orthorhombic Al2Ga2PAs2Sb (space group Amm2), superlattice with 1/1 periodicity
functional: PBEsol
remark: doubtful: the gap is so narrow that the bands may be inverted
mean electron effective mass: 0.06 electron masses

monoclinic Sn4SSe3 (space group Pm)
functional: rev-vdW-DF2
mean electron effective mass: 0.16 electron masses

trigonal H2CaCdO2Cl2 (space group P3m1), superlattice with 2/2 periodicity
functional: PBE
mean electron effective mass: 0.53 electron masses

monoclinic Sn2Ge2Se2TeS (space group Pm), superlattice with 2/2 periodicity
functional: rVV10
mean electron effective mass: 0.24 electron masses

ferroelectric lithium metaniobate
functional: PBEsol
remark: doubtful
mean electron effective mass: 1.44 electron masses

chalcopyrite silver aluminum ditelluride
functional: LDA
mean electron effective mass: 0.10 electron masses

rhombohedral MoWO6 (space group R-3m), superlattice with 2/2 periodicity
functional: LAK
remark: doubtful
mean electron effective mass: 0.27 electron masses

orthorhombic Sc2TaNbO8 (space group Cmmm), superlattice with 1/1 periodicity
functional: r2SCAN
mean electron effective mass: 0.97 electron masses

Al2GaP3 (space group P3m1)
functional: PBEsol
mean electron effective mass: 0.33 electron masses

Zn4S2TeSe (space group P-4m2), 2 + 2 superlattice
functional: PBEsol
mean electron effective mass: 0.13 electron masses

tetragonal AgYTe2 (space group I-42d)
functional: PBE
mean electron effective mass: 0.67 electron masses

monoclinic Si2TeS3 (space group C2)
functional: PBE
mean electron effective mass: 0.54 electron masses